Simulation summary

gallium-doped germanium (Fd-3m) with a substitutional dopant concentration of 6.8×10²⁰ cm⁻³ (1.56 at.%) (non-SOC calculation, ordered array of neutral impurities, host at its undoped r2SCAN lattice constants, conduction band edge defined at L) was studied in LAK on r²SCAN geometries (remark: not checked against measurements), where its zone-folding-corrected Fermi velocity ratio v_F(doped)/v_F(undoped band) equals 1, its unfolded-band spectral weight at k_F equals 96 %, its Ga band character at E_F equals 3.0 % and its site-projected band weight at the Fermi surface (replaced atom, before doping) equals 1.6 %.

the gas-phase ion-pair formation e⁻ + PtOBr → PtBr⁺ + O⁻ + e⁻ was studied in B2GP-PLYP-D3(BJ)//ωB97X-D3(BJ) (remark: not checked against measurements; a ground state's spin is unsure), where its 0 K thermochemical threshold energy equals 11.76 eV.

An O atom (neighbours Ga at 1.85 Å (which has 4 O), Ga at 1.88 Å (5 O), Zn at 1.94 Å (4 O)) in amorphous InGaZnO4 (cooled at 3 K/ps) (defect-free, quenched sample 1, 1 eV broadening, energy scale calibrated to ZnO's measured peak) was studied in r²SCAN with half a core hole (remark: such values missed their lab check; a learned potential made the glass), where its O K-edge onset energy (σ = 0.25 Mb) equals 532.91 eV, its centroid energy of the O K-edge absorption spectrum between 528 and 548 eV equals 538.88 eV, its position of the 1st of 3 absorption peaks at the O K edge equals 535.6 eV, its O K-edge XAS peak position (peak 2 of 3) equals 539.7 eV and its energy of the 3rd of 3 peaks in the O K-edge XAS spectrum equals 544.5 eV.

Within r²SCAN+rVV10 in VASP, acetylacetone (enol) adsorbed on fluorinated wurtzite ZnO(10-10), with 11.9 F per nm² (coverage 0.75 per nm², intact) (remark: not checked against measurements; the surface is metastable, as it has a lower form; at best metastable, as a reacted form is lower in r2SCAN+rVV10; a bond of the surface opens) is found to have an energy of adsorption, negative when adsorption is favorable of -1.31 eV.